Calculated properties

- orthorhombic Nb3C (space group Cmcm): GGA-PBEsol lowest optical phonon at the zone centre (negative if imaginary) 132.1 cm⁻¹, electron-phonon coupling constant λ 0.484, electrons' mean free path at 300 K 5.433 nm
- monoclinic PO2 (space group C2): r²SCAN+D3(BJ) (remark: without LO-TO splitting) highest zone-center phonon frequency 929 cm⁻¹
- orthorhombic RhIn2 (space group Cmc21), +1.5% uniaxial strain along [001]: MACE-MPA-0 (machine-learned potential) lowest optical phonon at the zone centre (negative if imaginary) 33.94 cm⁻¹
- hexagonal LiAuC2 (space group P-6m2): DFT-LDA formation energy 0.35 eV per atom
- trigonal Hf2ReS3Te3 (space group P3m1): rVV10 formation energy -0.77 eV per atom
- tetragonal ZrTaFe2 (space group P4/mmm): rSCAN (remark: doubtful: it includes the strain energy of another functional's geometry) formation energy -0.05 eV per atom
- rhombohedral BaPdAgCd (space group R3m): r²SCAN resistivity at 300 K 18.2 μΩ cm
- orthorhombic Ta2PtPd (space group Cmmm), +1.5% biaxial strain in the (001) plane, other dimensions held: PET-OMat-S (machine-learned potential) (remark: without LO-TO splitting) highest zone-center phonon frequency 175 cm⁻¹